Task: estimate the ωB97M-V//ωB97X-D3(BJ) result for the SnBrI + Br channel of gas-phase SnBr₂I dissociation (remark: not checked against measurements).
Answer: BDE at 0 K 1.47 eV

Q: What does r2SCAN+rVV10//rev-vdW-DF2 give for Rh(acac)3 adsorbed on Rh(211) (acac: acetylacetonate) (remark: the same calculation in rev-vdW-DF2 missed its lab check on binding energies; the slab's lower magnetic state isn't used)?
A: The adsorption Gibbs free energy ΔG_ads(T, p) at T = 200 °C and p = 10 Pa, harmonic approximation is -1.85 eV, the adsorption Gibbs free energy ΔG_ads(T, p) at T = 300 °C and p = 10 Pa, harmonic approximation is -1.50 eV and the adsorption Gibbs free energy ΔG_ads(T, p) at T = 400 °C and p = 10 Pa, harmonic approximation is -1.16 eV.

Q: What does PBEsol on HSE06 geometries give for the model's only Si atom bonded to two Si, one H and one O in the Si in a stack of SiO2 on Si(001) (model 3) (remark: atoms' shifts narrowly missed their lab check; one small model of the interface; the frozen core made Si's shifts 12% too large in test molecules)?
A: The initial-state Si 2p binding-energy shift (relative to the mean line inside the Si) is 0.23 eV.

Task: estimate the DD-r2SCAN + one-dimensional multiphonon theory with HSE06 coupling result for V_Ga in GaN (net spin 2 μB at charge -1 and 1 μB at charge -2) (remark: from an extrapolated curve; such values missed their lab check badly, and real capture can be far faster).
Answer: direct NMP electron capture cross section, 300 K, charge state -1 7.4e-23 cm²